Simulation summary

tetragonal O7Pb3Zr2 (space group I4/mmm) by r2SCAN -> volume 15.1 Å³/atom
trigonal BaCd2P2 (space group P-3m1), (11-20) plane strained biaxially by +0.5% by PBE -> volume 26.3 Å³/atom
monoclinic Al2Ga3InN6 (space group Cm), (001) plane strained biaxially by +1.5% by SevenNet-0 (machine-learned potential) -> volume 12.3 Å³/atom
orthorhombic ordered Sn0.3125Ge0.6875 (space group Pmm2), (010) plane strained biaxially by +0.75% by GFN1-xTB (tight binding) -> volume 26.8 Å³/atom